Task: estimate the r2SCAN with independent particles and HSE06's gap result for cubic GeTe [Fm3̄m].
Answer: theoretical maximum solar cell efficiency for a film 100 nm thick 13.7 %

Task: estimate the an independent-particle absorption spectrum (r2SCAN+rVV10, shifted to HSE06's gap) result for MgAl₂GeAs₄ [I4̄].
Answer: theoretical maximum solar cell efficiency for a film 100 nm thick 17.5 %, Δn(589 nm) 0.050, refractive index at a wavelength of 589 nm 3.54 and calculated absorption onset offset E_onset − Eg 0.22 eV

In the lab, AlSb (F-43m) shows a refractive index of 3.2 (298 K).
Task: estimate the an independent-particle absorption spectrum (r2SCAN+rVV10, shifted to HSE06's gap) result for cubic AlSb.
Answer: theoretical maximum solar cell efficiency for a film 100 nm thick 6.4 %, Δn(589 nm) 0.000, refractive index at a wavelength of 589 nm 3.69 and calculated absorption onset offset E_onset − Eg 0.61 eV